1. HgHfBr6 (R-3), on the lattice of HgHfCl6: r2SCAN calculated Eg 1.97 eV
2. Ac1 Ba1 Br1 O2 (I4mm): HISS calculated Eg 4.74 eV
3. ordered Mg0.25Cd0.25Zn0.5Te (P-4m2): HSE06 calculated Eg 2.10 eV
4. Li2BeS2 (Ibam): r2SCAN calculated Eg 4.57 eV